1. Q³ α-cristobalite SiO2(101) surface (4.9 SiOH nm⁻²), band of the antisymmetric deformation of CH3 bonded to Si (4 modes per cell) at the reacting site after the step O-H* + SiMe3(NC4H8) → O-SiMe2(NC4H8)* + CH4, slab model with a cell area of 1.6 nm²: PBEsol (remark: such values missed their lab check in r2SCAN+rVV10; the product may have lower forms) intensity-weighted average harmonic wavenumber 1383 cm^-1
2. anatase titanium dioxide [I41/amd], N-N pair (N_O–N_O), charge +4, C2 symmetry, local vibrational mode: the only one, mainly a stretch of N-N: r2SCAN (remark: its lab check passed, but had no case like this) ¹⁴N → ¹⁵N isotope shift of the harmonic frequency with both defect N atoms substituted -79.1 cm^-1
3. amorphous oxide with a metal composition of In:Ga:Zn = 1:1:2, O atom (bonded to 2 Ga and 1 Zn; 3.61 Å from the defect) at an O vacancy (charge +2; the missing O was bonded to 1 In and 2 Ga; nearest metals Ga at 1.8 Å, In at 2.4 Å, Ga at 2.7 Å, Ga at 3.2 Å and In at 3.6 Å): r2SCAN (remark: such values missed their lab check; a learned potential made the glass) ¹⁷O quadrupolar coupling constant C_Q 5.67 MHz, quadrupolar asymmetry parameter ηQ 0.57
4. amorphous In-Zn mixed oxide with a molar In-to-Zn ratio of 1:3, Zn atom (bonded to 4 O; 3.73 Å from the defect) at an O vacancy holding one H (charge -1; as H on metal; the missing O was bonded to 1 In and 3 Zn; nearest metals Zn at 1.9 Å, Zn at 2.1 Å, Zn at 2.1 Å, In at 2.2 Å and Zn at 3.1 Å): r2SCAN (remark: not checked against measurements; a learned potential made the glass; it may ionize in a larger cell; metals trap two of the electrons, and in HSE06 such forms are almost never as stable as charge +1; without the cell's charged background, about 0.2 eV higher per unit of positive charge; with the core hole its sign may differ) initial-state zinc 1s core-electron binding energy minus its mean value in the film without defects 0.27 eV, defect-induced initial-state shift in the Zn 1s binding energy of the same atom 0.41 eV